Compound, System, Functional, Remark, Net s spin on the atom (in its PAW sphere) [electrons], Net p spin on the atom (in its PAW sphere) [electrons], Net d spin on the atom (in its PAW sphere) [electrons]
underdense amorphous InGaZnO4 of density 5.24 g/cm³, "Ga atom (neighbours O at 1.86, 1.88 and 1.88 Å; H at 1.57 Å; nearest metal Zn at 2.96 Å; 1.57 Å from the defect) at an O vacancy holding one H (charge 0; as H on metal; the missing O was bonded to 2 Ga and 2 Zn; nearest metals Ga at 1.7 Å, Zn at 2.5 Å, Ga at 2.9 Å, In at 3.3 Å and Zn at 3.5 Å)", LAK on r2SCAN geometries, a learned potential made the glass; this form is never the stable one in HSE06, 0.004, 0.005, 0.001